Simulation summary

formula & theory & remark & reaction energy (each species adsorbed separately) [eV] \\
\hline
surface reaction HCN_ads → CN_ads + H_ads on single-crystal Ru(0001) & optB88-vdW//rev-vdW-DF2 & not checked against measurements & -0.11 \\